According to DFT (r2SCAN), the (110) face of LiPdPt₆ [Fm-3m] has a work function Φ of 5.02 eV.
According to DFT (r2SCAN), Pᵢ in L13 Pt₃Cu has a binding energy (BE) of one additional P atom of -0.99 eV, a volume change on inserting one P atom of 20.2 Å^3 and a change in total magnetic moment of the cell on adding one P atom of 0.00 Bohr magnetons.